Calculated properties

With HSE06, we obtain for Cu3Rh3Ir (0001) [P63/m, hexagonal] (t_film = 10.8 Å) a vacuum work function of 5.01 eV.

Calculations on a thin (100)-oriented layer of molybdenum monoboride (MoB) (approx. thickness 8 Å, Ta instead of the outermost Mo) with PBEsol yield a vacuum work function of 4.64 eV.

Calculations on AlAg2Au5 (1 0 0) [Pbam, orthorhombic] (t_film = 11.2 Å) with PBEsol yield a vacuum work function of 4.76 eV.

With rVV10, we obtain for a freestanding sheet of TiSbSe4 [C2/m, monoclinic] (3 monolayers) a vacuum work function of 5.80 eV.

Calculations on a thin (100)-oriented layer of CuNiLaSi2 (~8 Å thick, indexed on the ordered crystal's axes, outermost Cu replaced by Au) with r²SCAN yield a vacuum work function of 3.94 eV.

With HSE12s, we obtain for the (101) surface of HfTa4Si3 [I4/mcm] (11.3 Å film) a vacuum work function of 4.09 eV.

With r²SCAN, we obtain for AgRuSrP (1 0 0) [P4/nmm, tetragonal] (t_film = 7.9 Å) a vacuum work function of 3.75 eV.

With HSE06, we obtain for NbFr2Br6 (1 1 0) [Fm-3m, cubic] (t_film = 11.4 Å) a vacuum work function of 4.40 eV.

Calculations on Al4Ru5Nb (1 1 0) [P4/mmm, tetragonal] (t_film = 6.4 Å) with HSE06 yield a vacuum work function of 4.70 eV.

Calculations on a thin (110)-oriented layer of Al3Zn (~8 Å slab cut parallel to {100} of the cubic parent structure, with In occupying the outermost Al sites) with PBEsol yield a vacuum work function of 3.91 eV.

Calculations on a thin (001)-oriented layer of NbTaSc2Ge2 (approx. thickness 15 Å, Zr instead of the outermost Sc) with optB86b-vdW yield a vacuum work function of 3.13 eV.

Calculations on BiPdAs (0 0 1) [P213, cubic] (t_film = 9.5 Å) with HSE06 yield a vacuum work function of 4.53 eV.

With HSE06, we obtain for the (001) surface of Ti3Nb2C4 [C2/m] (13.1 Å film) a vacuum work function of 3.36 eV.

Calculations on the (1 0 0) face of ruthenium monoboride (RuB) [I41md, tetragonal] (t_film = 8.5 Å) with rev-vdW-DF2 yield a vacuum work function of 4.95 eV.

With r²SCAN, we obtain for the (110) surface of Ca5Ga [P4/mmm] (5.3 Å film) a vacuum work function of 2.78 eV.

With r²SCAN, we obtain for Ga2Zr (0 1 0) [Cmmm, orthorhombic] (t_film = 6.4 Å) (remark: doubtful) a vacuum work function of 4.02 eV.